Simulation summary

When F at the fcc Rh Σ7 (321)[1̄11] symmetric tilt GB (on a Rh site at a distance of 1.4 Å from the grain boundary plane, 1 solute atom per 0.81 nm² of boundary) is calculated with DFT (r2SCAN) (remark: this method missed its lab check), the ΔE_seg (bulk Rh substitutional reference, negative = exothermic segregation) is -0.86 eV.